Calculated properties

1. Si₀.₇₅Ge₀.₂₅(001)/SiO₂ interface with Si₀.₇₅Ge₀.₂₅ pseudomorphically strained to Si, Si dangling bond (backed by two Si and one Ge, a centre of the Pb family) with added Br near the interface, 0.9 Å into the Si0.75Ge0.25 from interface 1: r²SCAN (remark: one site in one model; the site was built around H, so may be tight; a lower structure may be missing; not checked against measurements) passivation reaction energy relative to Br₂ molecules, with the Fermi level at Si₀.₇₅Ge₀.₂₅ midgap (negative if exothermic) -2.17 eV, passivation energy E_pass (HBr in, 1/2 H₂ out, negative = exothermic) at midgap Fermi level of Si₀.₇₅Ge₀.₂₅ -1.64 eV